At the r2SCAN level, KBaP (F-43m) shows a unit-cell edge length a of 7.639 angstrom, a crystallographic density Dx of 3.090 g/cc, a mean NN distance of 3.308 angstrom and an average distance between P and its 8 nearest neighbours of 3.308 angstrom.